Simulation summary

r²SCAN ΔSCF on HSE06 geometries predicts that a Si atom (bonded to 4 C at 1.88 to 1.91 Å; 3.7 Å from the defect's centre; 1.9 Å into the 4H-SiC from the interface) at interstitial H (charge -1; 5.5 Å into the 4H-SiC from the interface) in a stack of SiO2/4H-SiC(1-100) (remark: atoms' shifts narrowly missed their lab check; one small model of the interface; the frozen core made Si's shifts 12% too large in test molecules) has a Si 2p core-level shift relative to the mean binding energy inside defect-free 4H-SiC of -0.18 eV.